{"compound": "In3Ga4P2As5", "space_group": "Cm", "method": "HSE", "mean distance from Ga to its 4 nearest neighbours [Å]": 2.465}
{"compound": "MnPd3Pt2", "space_group": "C2", "method": "GGA-PBEsol", "remark": "not the ground state", "energy of mixing from MnPt5 and MnPd5 in the C2/m structure [meV/atom]": -28.12, "Poisson's ratio (Hill average)": 0.350, "longitudinal speed of sound in a polycrystal [km/s]": 4.610, "transverse speed of sound in a polycrystal [km/s]": 2.212, "elastic Debye temperature [K]": 303.4}
{"compound": "Sc9ZrAl2", "space_group": "P4/mmm", "system": "Al-site Ge (Ge_Al), 1 out of 4", "method": "r2SCAN+SOC", "density of states within about 0.4 eV of the Fermi level [states/eV per atom]": 1.277}
{"compound": "Rb2NaRuF6", "space_group": "Fm-3m", "method": "HSE", "largest spin moment on one atom [μB]": 0.863}
{"compound": "TaPt2SSe5", "space_group": "Cm", "system": "two-dimensional structure, 1-layer", "method": "SG4", "remark": "doubtful: it includes the strain energy of another functional's geometry", "formation energy [eV/atom]": -0.45}
{"compound": "Mn2V3O8", "space_group": "C2/m", "system": "Mn-site Fe (Fe_Mn), 1 out of 4", "method": "GGA-PBEsol", "remark": "doubtful", "density of states within about 0.4 eV of the Fermi level [states/eV per atom]": 0.547, "spin polarisation near the Fermi level [%]": -14.15, "net spin moment of the cell [μB]": 15.58, "largest spin moment on one atom [μB]": 3.838}
{"compound": "Co4AlSi3Ge4", "space_group": "I-42m", "method": "LAK", "remark": "doubtful: it includes the strain energy of another functional's geometry", "energy of mixing from CoSiGe and CoAlGe in the P4/nmm structure [meV/atom]": -9.508}
{"compound": "Gd2V2O7", "space_group": "P-1", "method": "r²SCAN", "remark": "not the ground state", "largest spin moment on one atom [μB]": 6.766}
{"compound": "Sc2ZnVO6", "space_group": "P1", "method": "r2SCAN+rVV10", "remark": "doubtful", "calculated widest gap near the Fermi level [eV]": 1.780}
{"compound": "MgCd2Zn4S7", "space_group": "Cm", "system": "neutral Cd vacancy defect (Vac_Cd) (site 1 of 2), 28-atom supercell, elemental reference states", "method": "r²SCAN", "formation energy [eV]": 4.45}
{"compound": "La2ScTe2S2", "space_group": "I4/mmm", "system": "(100)-oriented surface, 11.9 Å thick", "method": "r2SCAN+D3(BJ)-ATM", "work function [eV]": 3.05}
{"compound": "Y2Sb", "space_group": "P4/nmm", "system": "(100)-oriented surface, 6.6 Å thick", "method": "HSE", "work function [eV]": 3.08}
{"compound": "IrNi6Ag", "space_group": "P4/mmm", "method": "HSE03", "remark": "doubtful", "net magnetic moment [μB/atom]": 0.76}
{"compound": "CdAt3", "space_group": "C2", "system": "neutral At vacancy (site 2 of 4), 32-atom cell, Cd-rich", "method": "r²SCAN", "formation energy [eV]": 0.50}
{"compound": "Cd2Zn2SSe3", "space_group": "P3m1", "system": "Se-site Bi (Bi_Se) (next to 4 Zn), 1 out of 12", "method": "HSE", "remark": "doubtful: a missing or small moment may come from starting with too little spin, or none", "net spin moment of the cell [μB]": 0.000, "largest spin moment on one atom [μB]": 0.000}
{"compound": "NbAgIn2", "space_group": "P4/mmm", "system": "neutral Nb self-interstitial (Nb_i), supercell size: 32 atoms", "method": "r2SCAN+D3(BJ)", "density of states within about 0.4 eV of the Fermi level [states/eV per atom]": 0.408}